Relaxed structures from a DFT study of SiCl3N(CH3)2 adsorbed on Ni/Si-terminated NiSi(010) (axes b < a < c)

They can include metastable forms and reference structures, such as a clean host or a free molecule. Learned potentials proposed many of the starting structures, and made any amorphous part.

A slab (C2Cl3H6NNi40Si41), relaxed in rev-vdW-DF2 with the first 32 atoms held:
93
Lattice="11.2008 0 0 -5.6004 10.3126 0 0 0 25" pbc="T T F"
Ni 1.742 0.04 6
Ni 7.342 0.04 6
Si -0.473 0.931 6
Si 5.128 0.931 6
Ni 1.058 2.618 6
Ni 6.659 2.618 6
Si 3.273 3.509 6
Si 8.873 3.509 6
Ni 1.742 5.196 6
Ni 7.343 5.196 6
Si -0.473 6.087 6
Si 5.128 6.087 6
Ni 1.058 7.774 6
Ni 6.659 7.774 6
Si -2.328 8.666 6
Si 3.273 8.666 6
Si 2.328 1.647 7.682
Si 7.928 1.647 7.682
Ni -1.058 2.538 7.682
Ni 4.542 2.538 7.682
Si 0.473 4.225 7.682
Si 6.073 4.225 7.682
Ni -1.742 5.117 7.682
Ni 3.858 5.117 7.682
Si -3.273 6.803 7.682
Si 2.328 6.803 7.682
Ni -1.058 7.695 7.682
Ni 4.542 7.695 7.682
Si 0.473 9.382 7.682
Si 6.073 9.382 7.682
Ni -1.742 10.273 7.682
Ni 3.858 10.273 7.682
Si -0.456 0.937 9.344
Si 8.858 3.516 9.341
Si -0.461 6.101 9.348
Si 5.142 6.099 9.348
Si 3.265 8.672 9.349
Ni 1.75 0.048 9.362
Ni 7.343 0.049 9.354
Si 5.131 0.935 9.357
Ni 1.062 2.629 9.355
Ni 6.653 2.629 9.354
Si 3.267 3.51 9.35
Ni 1.75 5.206 9.351
Ni 7.346 5.207 9.355
Ni 1.058 7.789 9.361
Ni 6.664 7.791 9.367
Si -2.326 8.679 9.362
Si 2.331 1.637 11.05
Si 7.935 1.649 11.038
Ni -1.078 2.55 11.002
Ni 4.525 2.54 11.034
Si 0.469 4.219 11.026
Si 6.066 4.214 11.038
Ni -1.723 5.124 11.016
Ni 3.876 5.118 11.011
Si -3.271 6.787 11.047
Si 2.347 6.8 11.037
Ni -1.075 7.707 11.046
Ni 4.53 7.702 11.026
Si 0.479 9.378 11.049
Si 6.057 9.393 11.05
Ni 3.871 10.286 11.005
Ni -1.717 10.286 11.062
Ni 1.708 0.087 12.609
Ni 7.364 0.075 12.586
Ni 1.047 2.658 12.571
Ni 6.68 2.663 12.592
Ni 1.751 5.225 12.572
Ni 7.338 5.219 12.583
Si -0.368 6.062 12.628
Ni 1.076 7.806 12.581
Ni 6.642 7.803 12.576
Si -2.443 8.646 12.646
Si -0.442 0.936 12.668
Si 5.241 0.93 12.664
Si 3.193 3.49 12.67
Si 8.816 3.492 12.673
Si 5.197 6.049 12.66
Si 3.209 8.644 12.676
H 0.066 8.271 15.116
H -1.314 6.305 15.196
Cl 2.456 0.781 15.486
H -3.043 6.417 15.603
N -1.969 8.247 15.662
H -0.563 9.839 15.674
Cl 6.147 8.361 15.777
C -0.602 8.756 15.85
C -2.045 6.793 15.862
Si -3.258 9.203 16.275
H -1.803 6.509 16.904
H -0.223 8.539 16.865
Cl -3.19 9.386 18.323

A slab (C2Cl3H6NNi40Si41), relaxed in rev-vdW-DF2 with the first 32 atoms held:
93
Lattice="11.2008 0 0 -5.6004 10.3126 0 0 0 25" pbc="T T F"
Ni 1.742 0.04 6
Ni 7.342 0.04 6
Si -0.473 0.931 6
Si 5.128 0.931 6
Ni 1.058 2.618 6
Ni 6.659 2.618 6
Si 3.273 3.509 6
Si 8.873 3.509 6
Ni 1.742 5.196 6
Ni 7.343 5.196 6
Si -0.473 6.087 6
Si 5.128 6.087 6
Ni 1.058 7.774 6
Ni 6.659 7.774 6
Si -2.328 8.666 6
Si 3.273 8.666 6
Si 2.328 1.647 7.682
Si 7.928 1.647 7.682
Ni -1.058 2.538 7.682
Ni 4.542 2.538 7.682
Si 0.473 4.225 7.682
Si 6.073 4.225 7.682
Ni -1.742 5.117 7.682
Ni 3.858 5.117 7.682
Si -3.273 6.803 7.682
Si 2.328 6.803 7.682
Ni -1.058 7.695 7.682
Ni 4.542 7.695 7.682
Si 0.473 9.382 7.682
Si 6.073 9.382 7.682
Ni -1.742 10.273 7.682
Ni 3.858 10.273 7.682
Si 5.141 0.938 9.344
Ni 6.659 2.632 9.348
Si 3.264 3.522 9.347
Si 8.864 3.514 9.344
Ni 7.346 5.206 9.349
Si -0.457 6.097 9.346
Si -2.338 8.671 9.349
Ni 1.742 0.048 9.357
Ni 7.35 0.046 9.368
Si -0.463 0.938 9.351
Ni 1.057 2.632 9.356
Ni 1.749 5.208 9.356
Si 5.132 6.1 9.357
Ni 1.064 7.786 9.366
Ni 6.655 7.787 9.361
Si 3.275 8.671 9.366
Si 2.337 1.651 11.038
Si 7.94 1.662 11.035
Ni -1.071 2.549 11.025
Ni 4.53 2.549 11.004
Si 0.471 4.222 11.04
Si 6.08 4.217 11.037
Ni -1.725 5.117 11.003
Ni 3.881 5.125 11.04
Si -3.261 6.793 11.037
Ni -1.078 7.694 11.022
Si 0.44 9.382 11.031
Si 6.073 9.371 11.049
Ni -1.732 10.285 11.011
Ni 3.882 10.291 11.044
Si 2.326 6.783 11.059
Ni 4.52 7.703 11.066
Ni 7.312 0.094 12.547
Ni 1.758 0.073 12.581
Si -0.363 0.934 12.644
Ni 1.076 2.664 12.589
Ni 6.664 2.653 12.587
Ni 1.727 5.22 12.604
Ni 7.361 5.221 12.586
Ni 1.033 7.81 12.575
Ni 6.679 7.803 12.583
Si 3.152 8.672 12.648
Si 5.176 0.934 12.669
Si 3.212 3.481 12.666
Si 8.809 3.483 12.688
Si -0.42 6.05 12.66
Si 5.239 6.057 12.655
Si -2.395 8.643 12.674
H 5.623 9.069 15.144
H 9.614 0.54 15.19
H 7.902 0.218 15.555
Cl 2.809 5.851 15.642
H 5.18 7.437 15.7
Cl 0.546 8.316 15.672
N 3.591 8.844 15.652
C 3.333 10.28 15.841
C 5.007 8.508 15.867
Si 2.418 7.754 16.284
H 9.108 0.281 16.887
H 5.338 8.773 16.888
Cl 2.42 7.733 18.342

A slab (C2Cl3H6NNi40Si41), relaxed in rev-vdW-DF2 with the first 32 atoms held:
93
Lattice="11.2008 0 0 -5.6004 10.3126 0 0 0 25" pbc="T T F"
Ni 1.742 0.04 6
Ni 7.342 0.04 6
Si -0.473 0.931 6
Si 5.128 0.931 6
Ni 1.058 2.618 6
Ni 6.659 2.618 6
Si 3.273 3.509 6
Si 8.873 3.509 6
Ni 1.742 5.196 6
Ni 7.343 5.196 6
Si -0.473 6.087 6
Si 5.128 6.087 6
Ni 1.058 7.774 6
Ni 6.659 7.774 6
Si -2.328 8.666 6
Si 3.273 8.666 6
Si 2.328 1.647 7.682
Si 7.928 1.647 7.682
Ni -1.058 2.538 7.682
Ni 4.542 2.538 7.682
Si 0.473 4.225 7.682
Si 6.073 4.225 7.682
Ni -1.742 5.117 7.682
Ni 3.858 5.117 7.682
Si -3.273 6.803 7.682
Si 2.328 6.803 7.682
Ni -1.058 7.695 7.682
Ni 4.542 7.695 7.682
Si 0.473 9.382 7.682
Si 6.073 9.382 7.682
Ni -1.742 10.273 7.682
Ni 3.858 10.273 7.682
Si 8.863 3.518 9.348
Si -0.459 6.091 9.346
Si 5.142 6.097 9.346
Si -2.337 8.68 9.348
Si 3.265 8.673 9.349
Ni 7.346 0.049 9.355
Ni 1.745 0.053 9.362
Si -0.461 0.94 9.352
Si 5.135 0.937 9.354
Ni 1.059 2.63 9.363
Ni 6.657 2.63 9.356
Si 3.264 3.514 9.351
Ni 1.746 5.205 9.359
Ni 7.347 5.206 9.356
Ni 1.058 7.788 9.353
Ni 6.659 7.79 9.356
Si 7.928 1.638 11.044
Ni 4.526 2.545 11.02
Ni -1.077 2.553 11.024
Si 0.467 4.221 11.044
Si 6.063 4.223 11.04
Ni -1.723 5.126 11.026
Ni 3.876 5.133 11.015
Si -3.266 6.796 11.039
Si 2.335 6.807 11.039
Ni -1.072 7.7 11.005
Ni 4.527 7.703 11.024
Si 0.466 9.376 11.039
Si 6.076 9.369 11.049
Ni -1.726 10.281 11.039
Ni 3.877 10.282 11.025
Si 2.332 1.643 11.061
Ni 1.743 0.065 12.603
Ni 7.342 0.067 12.584
Si -0.381 0.93 12.618
Ni 1.067 2.67 12.608
Ni 6.652 2.653 12.584
Ni 1.739 5.237 12.577
Ni 7.332 5.232 12.584
Ni 1.061 7.812 12.585
Ni 6.664 7.8 12.587
Si 5.213 0.909 12.666
Si 3.209 3.509 12.657
Si 8.776 3.493 12.653
Si -0.399 6.085 12.659
Si 5.197 6.07 12.67
Si -2.399 8.622 12.663
Si 3.195 8.642 12.672
H -0.686 4.596 15.287
H 1.71 4.849 15.376
Cl 2.509 0.65 15.614
H -1.462 3.08 15.812
N 0.657 3.104 15.902
Cl 10.393 0.387 16.034
H 2.737 3.524 15.968
C -0.64 3.776 16.023
C 1.774 4.032 16.115
Si 0.85 1.507 16.475
H -0.787 4.21 17.031
H 1.75 4.473 17.129
Cl 1.139 1.412 18.513

A slab (C2Cl3H6NNi40Si41), relaxed in rev-vdW-DF2 with the first 32 atoms held:
93
Lattice="11.2008 0 0 -5.6004 10.3126 0 0 0 25" pbc="T T F"
Ni 1.742 0.04 6
Ni 7.342 0.04 6
Si -0.473 0.931 6
Si 5.128 0.931 6
Ni 1.058 2.618 6
Ni 6.659 2.618 6
Si 3.273 3.509 6
Si 8.873 3.509 6
Ni 1.742 5.196 6
Ni 7.343 5.196 6
Si -0.473 6.087 6
Si 5.128 6.087 6
Ni 1.058 7.774 6
Ni 6.659 7.774 6
Si -2.328 8.666 6
Si 3.273 8.666 6
Si 2.328 1.647 7.682
Si 7.928 1.647 7.682
Ni -1.058 2.538 7.682
Ni 4.542 2.538 7.682
Si 0.473 4.225 7.682
Si 6.073 4.225 7.682
Ni -1.742 5.117 7.682
Ni 3.858 5.117 7.682
Si -3.273 6.803 7.682
Si 2.328 6.803 7.682
Ni -1.058 7.695 7.682
Ni 4.542 7.695 7.682
Si 0.473 9.382 7.682
Si 6.073 9.382 7.682
Ni -1.742 10.273 7.682
Ni 3.858 10.273 7.682
Si -0.458 0.936 9.346
Si 8.857 3.517 9.344
Si -0.458 6.099 9.341
Ni 1.059 7.788 9.35
Si -2.335 8.673 9.349
Si 3.264 8.672 9.348
Ni 1.748 0.048 9.357
Ni 7.345 0.051 9.36
Si 5.133 0.946 9.357
Ni 1.064 2.63 9.362
Ni 6.654 2.631 9.361
Si 3.277 3.517 9.364
Ni 1.752 5.204 9.361
Ni 7.34 5.206 9.36
Si 5.134 6.09 9.355
Ni 6.655 7.787 9.353
Si 2.331 1.63 11.046
Si 7.944 1.653 11.046
Ni -1.076 2.544 11.002
Si 0.444 4.234 11.023
Ni -1.73 5.134 11.001
Si -3.268 6.81 11.037
Si 2.338 6.806 11.041
Ni -1.078 7.702 11.019
Ni 4.527 7.699 11.022
Si 0.478 9.357 11.037
Si 6.06 9.376 11.037
Ni -1.719 10.279 11.034
Ni 3.873 10.277 11.015
Ni 4.524 2.55 11.065
Si 6.078 4.213 11.057
Ni 3.882 5.127 11.051
Ni 1.724 0.068 12.584
Ni 7.365 0.061 12.571
Si 5.256 0.909 12.615
Ni 1.024 2.653 12.552
Ni 6.697 2.659 12.612
Ni 1.711 5.237 12.565
Ni 7.365 5.235 12.577
Ni 1.062 7.8 12.591
Ni 6.666 7.82 12.589
Si -0.416 0.905 12.667
Si 3.145 3.496 12.659
Si 8.841 3.503 12.676
Si -0.424 6.075 12.674
Si 5.23 6.086 12.658
Si -2.404 8.648 12.671
Si 3.206 8.63 12.685
H 2.4 5.481 15.106
H 1.001 3.498 15.171
Cl 6.067 3.397 15.631
H 4.062 5.428 15.748
N 2.998 3.593 15.818
Cl 4.078 0.717 15.918
H 1.618 1.982 15.877
C 3.041 5.055 15.902
C 1.636 3.075 15.972
Si 4.315 2.686 16.426
H 1.201 3.362 16.947
H 2.665 5.418 16.877
Cl 4.489 2.788 18.474

A slab (C2Cl3H6NNi40Si41), relaxed in rev-vdW-DF2 with the first 32 atoms held:
93
Lattice="11.2008 0 0 -5.6004 10.3126 0 0 0 25" pbc="T T F"
Ni 1.742 0.04 6
Ni 7.342 0.04 6
Si -0.473 0.931 6
Si 5.128 0.931 6
Ni 1.058 2.618 6
Ni 6.659 2.618 6
Si 3.273 3.509 6
Si 8.873 3.509 6
Ni 1.742 5.196 6
Ni 7.343 5.196 6
Si -0.473 6.087 6
Si 5.128 6.087 6
Ni 1.058 7.774 6
Ni 6.659 7.774 6
Si -2.328 8.666 6
Si 3.273 8.666 6
Si 2.328 1.647 7.682
Si 7.928 1.647 7.682
Ni -1.058 2.538 7.682
Ni 4.542 2.538 7.682
Si 0.473 4.225 7.682
Si 6.073 4.225 7.682
Ni -1.742 5.117 7.682
Ni 3.858 5.117 7.682
Si -3.273 6.803 7.682
Si 2.328 6.803 7.682
Ni -1.058 7.695 7.682
Ni 4.542 7.695 7.682
Si 0.473 9.382 7.682
Si 6.073 9.382 7.682
Ni -1.742 10.273 7.682
Ni 3.858 10.273 7.682
Si -0.456 0.94 9.346
Si 8.862 3.514 9.347
Si -0.457 6.093 9.343
Si 5.141 6.097 9.348
Si -2.337 8.681 9.346
Si 3.264 8.671 9.346
Ni 1.747 0.052 9.354
Ni 7.345 0.05 9.351
Si 5.132 0.94 9.357
Ni 1.062 2.629 9.366
Ni 6.655 2.63 9.36
Si 3.269 3.513 9.359
Ni 1.748 5.203 9.364
Ni 7.344 5.205 9.355
Ni 1.059 7.789 9.351
Ni 6.659 7.792 9.358
Si 7.937 1.639 11.04
Ni -1.076 2.542 11.021
Ni 4.521 2.543 11.045
Si 0.451 4.221 11.04
Si 6.067 4.219 11.046
Ni -1.729 5.127 11.012
Ni 3.879 5.137 11.028
Si -3.267 6.798 11.037
Si 2.339 6.817 11.037
Ni -1.07 7.705 11
Ni 4.53 7.706 11.025
Si 0.476 9.377 11.04
Si 6.075 9.382 11.05
Ni -1.722 10.28 11.045
Ni 3.876 10.278 11.004
Si 2.319 1.618 11.064
Ni 1.726 0.06 12.629
Ni 7.357 0.068 12.587
Ni 1.04 2.654 12.594
Ni 6.673 2.65 12.582
Si 3.154 3.513 12.616
Ni 1.722 5.25 12.562
Ni 7.344 5.23 12.584
Ni 1.065 7.814 12.586
Ni 6.667 7.807 12.585
Si -0.419 0.906 12.655
Si 5.23 0.909 12.665
Si 8.8 3.494 12.667
Si -0.415 6.093 12.655
Si 5.212 6.078 12.667
Si -2.397 8.625 12.655
Si 3.209 8.643 12.684
H -1.256 2.662 15.437
H -0.084 4.766 15.41
Cl 2.245 0.231 15.657
H 1.628 4.861 15.877
H -0.44 1.179 15.986
N 0.768 2.924 15.953
Cl 3.855 3.15 15.979
C 0.671 4.378 16.114
C -0.525 2.26 16.159
Si 2.166 2.108 16.492
H 0.366 4.66 17.139
H -0.914 2.43 17.18
Cl 2.211 1.843 18.535
